With ωB97M-V//ωB97X-D3(BJ), we obtain for the reaction AcOH(g) + e⁻ → HOCO⁺(g) + CH3⁻(g) + e⁻ (parent molecule: acetic acid) (remark: not checked against measurements) a thermochemical threshold energy at 0 K of 12.00 eV.
With B2GP-PLYP-D3(BJ)//ωB97X-D3(BJ), we obtain for the gas-phase DEA reaction OsF3 + e⁻ → OsF2⁻ + F (remark: not checked against measurements) a thermochemical threshold energy at 0 K of 1.30 eV.
Calculations on the gas-phase dissociative electron attachment e⁻ + AlBr3(SMe2) → AlBr2(SMe2)⁻ + Br with CCSD(T)//ωB97X-D3(BJ) (remark: not checked against measurements) yield a thermochemical threshold energy at 0 K of 2.67 eV.
With PBE0-D3(BJ)//ωB97X-D3(BJ), we obtain for the gas-phase dissociative electron attachment e⁻ + HfCl2(OiPr) → HfCl2⁻ + OiPr (remark: not checked against measurements) a thermochemical threshold energy at 0 K of 4.01 eV.
Calculations on the gas-phase dissociative ionization e⁻ + SeCl(NH2) → SeCl + NH2⁺ + 2 e⁻ with r²SCAN-D4//ωB97X-D3(BJ) (remark: not checked against measurements) yield a thermochemical threshold energy at 0 K of 13.57 eV.
With B2GP-PLYP-D3(BJ)//ωB97X-D3(BJ), we obtain for the gas-phase dissociative electron attachment e⁻ + GaH2(NMe2) → GaH(NMe2) + H⁻ (remark: not checked against measurements) a thermochemical threshold energy at 0 K of 2.91 eV.
Calculations on the gas-phase dissociative ionization e⁻ + RhF(CO)2 → Rh(CO)2 + F⁺ + 2 e⁻ with PBE0-D3(BJ)//ωB97X-D3(BJ) (remark: not checked against measurements) yield a thermochemical threshold energy at 0 K of 21.73 eV.
Calculations on the gas-phase dissociative electron attachment e⁻ + HfH2F2 → HfHF2 + H⁻ with CCSD(T)//ωB97X-D3(BJ) (remark: not checked against measurements) yield a thermochemical threshold energy at 0 K of 2.71 eV.
With ωB97M-V//ωB97X-D3(BJ), we obtain for the gas-phase dissociative ionization e⁻ + i-C3F7OCH3 → (CF3)2CFOCH2⁺ + H + 2 e⁻ (parent molecule: heptafluoroisopropyl methyl ether) a thermochemical threshold energy at 0 K of 12.13 eV.
Calculations on the reaction Sn(SiH3)4(g) + e⁻ → Sn(SiH3)3⁺(g) + SiH3⁻(g) + e⁻ with CCSD(T)//ωB97X-D3(BJ) (remark: not checked against measurements) yield a thermochemical threshold energy at 0 K of 8.19 eV.
With ωB97M-V//ωB97X-D3(BJ), we obtain for the gas-phase dissociative electron attachment e⁻ + HfCl3(NHtBu) → HfCl2(NHtBu)⁻ + Cl (remark: not checked against measurements) a thermochemical threshold energy at 0 K of 4.46 eV.
With B2GP-PLYP-D3(BJ)//ωB97X-D3(BJ), we obtain for the gas-phase dissociative ionization e⁻ + BBr2 → BBr⁺ + Br + 2 e⁻ (remark: not checked against measurements) a thermochemical threshold energy at 0 K of 12.34 eV.
Calculations on the gas-phase ion-pair formation e⁻ + AlMe2(NSi2H6) → AlMe(NSi2H6)⁺ (rearranged) + CH3⁻ + e⁻ with r²SCAN-D4//ωB97X-D3(BJ) (remark: not checked against measurements) yield a thermochemical threshold energy at 0 K of 9.63 eV.
With PBE0-D3(BJ)//ωB97X-D3(BJ), we obtain for the gas-phase dissociative electron attachment e⁻ + SiH3(iBu) → SiH3 + iBu⁻ (remark: not checked against measurements) a thermochemical threshold energy at 0 K of 3.53 eV.
Calculations on the reaction IrO(OH)(g) + e⁻ → Ir(OH)(g) + O⁻(g) with CCSD(T)//ωB97X-D3(BJ) (remark: not checked against measurements; some of this molecule's thresholds have a large triples correction; includes a large, rough spin-orbit shift) yield a thermochemical threshold energy at 0 K of 4.66 eV.
Calculations on the gas-phase ion-pair formation e⁻ + SiF2I2 → SiFI2⁺ + F⁻ + e⁻ with PBE0-D3(BJ)//ωB97X-D3(BJ) (remark: not checked against measurements) yield a thermochemical threshold energy at 0 K of 10.60 eV.
Calculations on the gas-phase electron-impact dissociative ionization e + GaH2(PH3) → GaH2⁺ + PH3 + 2e with CCSD(T)//ωB97X-D3(BJ) (remark: not checked against measurements) yield a thermochemical threshold energy at 0 K of 7.45 eV.
Calculations on the reaction Zn(SiCl3)Cl(g) + e⁻ → Zn(SiCl3)(g) + Cl⁻(g) with r²SCAN-D4//ωB97X-D3(BJ) (remark: not checked against measurements) yield a thermochemical threshold energy at 0 K of 0.89 eV.
With PBE0-D3(BJ)//ωB97X-D3(BJ), we obtain for the gas-phase dissociative electron attachment e⁻ + PhNHMe → Ph⁻ + NHMe (parent molecule: N-methylaniline) (remark: not checked against measurements) a thermochemical threshold energy at 0 K of 3.29 eV.
Calculations on the electron-induced ion-pair dissociation of gaseous Rh(CO)2(NO) into NO⁺ and Rh(CO)2⁻ with ωB97M-V//ωB97X-D3(BJ) (remark: not checked against measurements) yield a thermochemical threshold energy at 0 K of 9.12 eV.
With CCSD(T)//ωB97X-D3(BJ), we obtain for the electron-induced loss of a singly charged oxygen cation from gas-phase SO2(OH) leaving neutral SO(OH) and 2 free electrons (remark: not checked against measurements) a thermochemical threshold energy at 0 K of 17.25 eV.
Calculations on the gas-phase dissociative ionization e⁻ + iPr-fmd → (CH3)2CHNCHN + iPr⁺ + 2 e⁻ (parent molecule: the neutral radical of the N,N'-diisopropylformamidinato ligand) with PBE0-D3(BJ)//ωB97X-D3(BJ) (remark: not checked against measurements) yield a thermochemical threshold energy at 0 K of 10.52 eV.
Calculations on the gas-phase dissociative electron attachment e⁻ + Mo(iPrCp)2H → Mo(iPrCp)2⁻ + H with ωB97M-V//ωB97X-D3(BJ) (remark: not checked against measurements) yield a thermochemical threshold energy at 0 K of 2.11 eV.
Calculations on the gas-phase dissociative ionization e⁻ + AlCl2(OtBu) → AlCl(OtBu) + Cl⁺ + 2 e⁻ with PBE0-D3(BJ)//ωB97X-D3(BJ) (remark: not checked against measurements) yield a thermochemical threshold energy at 0 K of 17.87 eV.